First-principles data

| Crystal | Symmetry | System | Method | Lowest zone-center optical phonon frequency (negative if imaginary) [cm⁻¹] | Average ε∞ | Isotropically averaged refractive index n(λ → ∞) |
|---|---|---|---|---|---|---|
| trigonal Zn3CdMg2Te6 | P3m1 | +2.4% biaxial strain in the (0001) plane | r²SCAN+D4 | 22.38 | 6.764 | 2.601 |